First-principles data

formula; case; theory; remark; Ga 1s XPS binding energy shift (initial-state approximation) referenced to the mean of all Ga sites in the defect-free film [eV]; initial-state Ga 1s core-level binding energy shift relative to the same atom in the defect-free structure [eV]
amorphous In-Ga-Zn oxide (In:Ga:Zn = 1:4:1); "Ga atom (bonded to 5 O; 3.73 Å from the defect) at interstitial H (charge -1; as H on metal; nearest metals Ga at 1.6 Å, Zn at 2.7 Å, Ga at 3.1 Å, Ga at 3.2 Å and Zn at 3.3 Å)"; r2SCAN; "not checked against measurements; a learned potential made the glass; usually not the lowest form at this charge; without the cell's charged background, about 0.2 eV higher per unit of positive charge; with the core hole its sign may differ"; 0.03; 0.00
Ga2O3 (amorphous); "Ga atom (bonded to 5 O; 3.94 Å from the defect) at an O vacancy holding two H (charge +2; as one H on metal and a hydroxyl; the missing O was bonded to 3 Ga; nearest metals Ga at 1.9 Å, Ga at 2.3 Å, Ga at 2.5 Å, Ga at 2.7 Å and Ga at 2.9 Å)"; r2SCAN; "not checked against measurements; a learned potential made the glass; without the cell's charged background, about 0.2 eV higher per unit of positive charge; with the core hole its sign may differ"; -0.16; -0.29
indium gallium oxide (amorphous, 1 In per 2 Ga); "Ga atom (bonded to 4 O; 3.33 Å from the defect) at interstitial H (charge +1; as a hydroxyl; nearest metals Ga at 2.5 Å, Ga at 2.7 Å, Ga at 2.7 Å, In at 2.7 Å and Ga at 3.3 Å)"; r2SCAN; "not checked against measurements; a learned potential made the glass; without the cell's charged background, about 0.2 eV higher per unit of positive charge; with the core hole its sign may differ"; 0.40; 0.08